First-principles data

A Cl atom (in Cl2MoO; bonded to Mo) of the adsorbed product of the step MoO2Cl2 → MoOCl2* + O* on pristine Co(0001) (surface coverage 1.19 nm⁻²) was studied in r2SCAN+rVV10 (remark: the product may have lower forms), where its d(Cl–Mo) equals 2.27 angstrom and its height h above the top non-H atom of the adsorbate-free slab equals 3.5 angstrom.